Calculated properties

According to r2SCAN+rVV10, a surface N atom (bonded to 3 Ti, and to Si of the adsorbate; level with the adsorbate-free surface's top heavy atom) beside the adsorbed product of the step N-H* + SiH3(NiPr2) → N-SiH3* + HNiPr2 on (111) face of TiN with NH filling all positions of the missing next nitrogen layer (surface coverage 1.08 nm⁻²) (remark: an idealized termination; the product may have lower forms) has a length of the shortest nitrogen–titanium bond of 2.05 angstrom, a length of the longest nitrogen–titanium bond of 2.06 angstrom and a bond length between surface N and adsorbate Si of 1.70 angstrom.